Computed values

[DD-RSH-CAM] indium(III) antimonide, oxygen atom occupying an antimony lattice site (O_Sb) (remark: this charge state isn't settled): dNN(O–In) at q = +1 = 2.18 Å, off-center displacement of O (charge state +1) = 0.64 Å